With vdW-DF2, we obtain for monoclinic ordered W0.5Mo0.5S0.5Se1.5 (P2_1/m, no. 11) (at 0.5 GPa) a hole eff. mass (directional harmonic avg.) of 0.988 mₑ.
With DFT-HSE06, we obtain for SbB3N4 (Cm) (remark: doubtful) a hole eff. mass (directional harmonic avg.) of 0.801 mₑ.
With r2SCAN+D3(BJ), we obtain for rhombohedral ordered GaSe0.5S0.5 (R3m, no. 160) (+1% biaxial strain in the (0001) plane) a hole eff. mass (directional harmonic avg.) of 0.385 mₑ, an energy difference ΔE with respect to the unstrained lattice of 1.797 meV per atom and a mean in-plane stress (negative in compression) of 1.340 GPa.
Calculations on rhombohedral Mg2YBiO6 (R3, no. 146) with TASK (remark: doubtful) yield a hole eff. mass (directional harmonic avg.) of 4.309 mₑ.